{"compound": "pristine (0001) facet of Re", "system": "ordered monolayer of the carboxylic acid C13H26O2 (R-COOH → RCOO* + ½ H2, R = dodecyl), coverage 3.81 molecules nm⁻², 1 per surface cell", "method": "rev-vdW-DF2", "remark": "not checked against measurements", "SAM formation energy per molecule vs the unfunctionalized surface and gas-phase precursor (negative if exothermic) [eV]": -2.38, "monolayer formation energy per unit area from the uncoated surface and the gas (negative if favourable) [eV/nm²]": -9.1, "work function of the surface without the monolayer [eV]": 5.27}